## N(CH3)3 adsorbed on Al/Co-terminated CoAl(110)
rev-vdW-DF2 results
remark: this method missed its lab check
surface binding energy of the adsorbate, E_b (negative if bound): -0.93 eV
formation energy referenced to gas-phase CH₄, NH₃ and H₂: 1.69 eV

## Si, Zr interstitial defect, charge 0, spin 1, about C3v symmetry, nucleus: Si with 4 Si at 2.33 to 2.49 Å and 1 Zr at 2.82 Å, 2.82 Å from the atom with the most spin, mean of 3 alike
HSE06 results
remark: the ground state is unsure; not fully relaxed; the isotropic part lacks core polarization
²⁹Si principal hyperfine coupling constant (smallest in magnitude): -2.14 MHz
²⁹Si principal hyperfine coupling constant (intermediate in magnitude): 4.25 MHz
²⁹Si A-tensor eigenvalue of greatest magnitude: 4.91 MHz

## ZnCl⁻ formation by electron attachment to gas-phase ZnClI with loss of a neutral iodine atom
r2SCAN-D4//ωB97X-D3(BJ) results
remark: not checked against measurements
thermochemical threshold at 0 K: 1.19 eV

## Al adatom on Al₃Li(111) (L12 structure, Al/Li-terminated), top atoms rearranged into the most stable geometry found in the bulk-terminated surface cell
RPBE + transition-state theory with r2SCAN vibrations results
remark: the same calculation in r2SCAN missed its lab check on pure metals' adatoms; its lowest form is Al on Li's site plus Li adatom; this form of the face wouldn't be stable in equilibrium
decimal logarithm of the defect diffusivity in cm²/s for surface migration along [101̄] at 300 °C: -9.8
lg(δD) for surface mass transport parallel to [101̄], δD in cm³/s, T = 100 °C, stoichiometric crystal: -26.9
lg(δD) for surface mass transport parallel to [101̄], δD in cm³/s, T = 300 °C, stoichiometric crystal: -20.8
lg(δD) for surface mass transport parallel to [101̄], δD in cm³/s, T = 400 °C, stoichiometric crystal: -19.1

## monoclinic HfO₂ in P2₁/c, defect pair of a S substitutional on O and a H interstitial defect, C1-symmetric defect at the 3-fold O site, q = +3
HSE06 at r2SCAN's lattice results
length of the defect's H-O bond: 0.973 Å
H...O separation between the hydrogen of the defect and the closest acceptor it points towards: 1.878 Å
length of the defect's S-O bond: 1.679 Å

## gas-phase reaction SrCp2 + NH3 → SrCp(NH2) + CpH
PBE0-D3(BJ) results
remark: not checked against measurements
reaction enthalpy at 298 K: 158.1 kJ mol⁻¹
ΔS of reaction at T = 298 K and p = 1 bar: 33 J/(mol K)

## interstitial H in amorphous InGaZnO4 of low density (5.24 g/cm³), charge +1, as a hydroxyl whose O is bonded to Zn at 2.12 Å, In at 2.29 Å, In at 2.60 Å, with the next O 1.92 Å from H
r2SCAN results
remark: a learned potential made the glass; this method's wavenumbers just missed their lab check
O-H stretching mode frequency (harmonic): 3356 cm^-1
O-H bond length: 0.986 Å
Q_B(H): 0.60 e

## amorphous Al₂O₃ bearing 7.2 OH groups per square nanometer, C atom (bonded to 3 H and O) of intact adsorbed MeOH, coverage = 0.90/nm2
r2SCAN ΔSCF on r2SCAN+rVV10 geometries results
remark: not checked against measurements; one small patch, and a learned potential made the glass; the surface is metastable, as it has a lower form
C 1s BE shift referenced to C with 3 H and one O as bonded neighbours in methanol vapour: 0.03 eV
initial-state part of the C 1s shift (relative to C bonded to 3 H and O in gaseous MeOH): 1.11 eV
final-state (screening) part of the C 1s shift (relative to C bonded to 3 H and O in gaseous MeOH): -1.08 eV

## OH-terminated α-cristobalite SiO₂(101) with 4.9 OH nm⁻² as single silanols, reaction O-Si(OEt)3* + H → O-Si(OEt)2(OCHMe)* + H2 (hydrogen abstraction by a radical; following O-H* + Si(OEt)4 → O-Si(OEt)3* + EtOH; the grafted Si is bonded to one O of the surface), lateral cell size 1.63 nm²
r2SCAN+rVV10 results
H-H distance at the transition state (a bond that the reaction forms): 0.99 Å
TS bond length of the scissile C-H bond: 1.30 Å
lower bound on the imaginary frequency of the transition state: 1097 cm^-1

## surface reaction Al(C₂H₅)₃Br* + TiBr₃* → Al(C₂H₅)₂Br* + Ti(C₂H₅)Br₃* on the Al-terminated γ-TiAl(110) surface
rev-vdW-DF2 results
breaking Al-C bond distance at the TS: 2.48 Å
transition-state C–Ti distance for the bond being formed: 3.22 Å
absolute value of the transition-state imaginary frequency, frozen slab: 50 cm^-1
q_ads(TS), net Bader charge: -1.82 e
ZPE correction to the forward barrier: 0.03 eV

## 4H-SiC, defect pair of a P substitutional on Si and the Si vacancy, at the global minimum of its migration energy profile
r2SCAN results
remark: a rival form or path lies close; not checked against measurements
V_rel (q = +1, E_F = VBM): -9.3 Å³
relaxation volume for q = +1, E_F at the CBM: -8.9 Å³

## reaction of adsorbed cyclo[C(C(C)(CH₃))CHCHC(C)CHCH] with adsorbed O to adsorbed cyclo[C(C(C)(CH₃))CHCC(C)CHCH] and OH on Ru(101̄1)
r2SCAN+rVV10//rev-vdW-DF2 results
remark: not checked against measurements
Δ_rE for separately adsorbed species: 0.57 eV

## splitting of surface-bound Al(CH₃)₂Cl into surface-bound Al(CH₃)₂ and Cl on the Al/Ni-terminated (110) face of NiAl already carrying 12.8 adsorbed aluminum atoms per square nanometer, lateral cell area: 0.94 nm²
harmonic transition-state theory on optB88-vdW//rev-vdW-DF2 results
remark: the same calculation in rev-vdW-DF2 missed its lab check on clean surfaces' barriers; may be too fast, as any rise to the separated fragments isn't counted; further bonds break past the saddle
log10 k_fwd (s⁻¹) at 200 °C: 8.7
log10 k_fwd (s⁻¹) at 300 °C: 9.4
log10 k_fwd (s⁻¹) at 400 °C: 9.8
log10 γ at 300 °C, γ = reaction probability per gas-surface collision: 0.0

## amorphous multicomponent oxide with In, Ga and Zn cations in a mole ratio of 1:3:2, Zn atom (bonded to 4 O; 3.84 Å from the defect) at interstitial H (charge -1; as a hydroxyl; nearest metals Ga at 2.4 Å, Zn at 2.6 Å, In at 3.0 Å, Ga at 3.1 Å and Zn at 3.3 Å)
HSE06 on r2SCAN geometries results
remark: such values missed their lab check; a learned potential made the glass; metals trap two of the electrons, and in HSE06 such forms are almost never as stable as charge +1; includes a lasting rearrangement of the glass
⁶⁷Zn NMR quadrupolar coupling parameter C_Q: 21.5 MHz

## C2/Al₃Sc(111) with mixed Al/Sc termination
rev-vdW-DF2 results
remark: the surface itself rearranges
q_ads (Bader): -2.90 e
ΔΦ upon adsorption (1 adsorbate per 1.16 nm²): -0.06 eV
harmonic ν_max of the adsorbate: 1235 cm^-1

## transition state of the gas-phase reaction Ru(cyclo[CHCHCHCHN])(EtCp) + Si(OH)4 → Ru(cyclo[CHCHCHCHN])(OSi(OH)3) + EtCpH, singlet path; second reactant: a molecular model of a silanol, in a model with no Si-H; surface modeled: silica; EtCpH: 1-ethylcyclopentadiene
ωB97X-D3(BJ) results
length of the Ru-C bond being cleaved: 2.17 Å
Mayer bond order of the breaking Ru–C bond: 1.38
length of the H-O bond being cleaved: 1.27 Å
Mayer bond order of the breaking H–O bond: 0.33
length of the forming Ru–O bond: 2.09 Å
forming-bond Ru-O Mayer BO: 0.37